Simulation summary

HSE06 on r2SCAN geometries run on underdense amorphous InGaZnO₄ of density 5.24 g/cm³, Zn atom (neighbours O at 1.97, 2.02, 2.04 and 2.09 Å; H at 1.74 Å; nearest metal In at 2.99 Å; 1.74 Å from the defect) at interstitial H (charge 0; as H on metal; nearest metals Zn at 1.7 Å, Zn at 2.3 Å, Zn at 2.9 Å, Ga at 3.1 Å and In at 3.4 Å) (remark: a learned potential made the glass; this form is never the stable one in HSE06) finished: s-projected atomic spin population (PAW sphere) = 0.003 electrons, l = 1 projected spin population in the atom's PAW augmentation sphere = 0.015 electrons, d contribution to the atomic spin moment inside the PAW sphere = 0.064 electrons